Calculated properties

Within DFT (r2SCAN), Y₂MgZrO₆ (P2₁/c) is found to have a d_NN(Mg–O) of 2.07 Å, a d_NN(Zr–O) of 2.07 Å and a d_NN(Y–O) of 2.23 Å. Within r2SCAN+U, Fe2OCl2 (Fddd) is found to have a d_NN(Fe–O) of 2.01 Å and a d_NN(Fe–Cl) of 2.51 Å.